Simulation summary

Cr3PdN [P-4m2]; r2SCAN meta-GGA; shear elastic modulus: 81 GPa; Young's modulus: 205 GPa
orthorhombic NiTaTe5 [Cmcm]; r2SCAN+rVV10; bulk elastic modulus: 37 GPa
tetragonal Al2SiTe [I-42d]; G0W0 with the Wannier-Mott model (from r2SCAN) (remark: with the binding by the Wannier-Mott model); calculated optical band gap (G0W0-BSE): 1.83 eV; lowest direct exciton energy (G0W0+BSE): 1.83 eV
tetragonal AlFe6Ge [P4/mmm]; r2SCAN meta-GGA; E_f: -0.10 eV atom⁻¹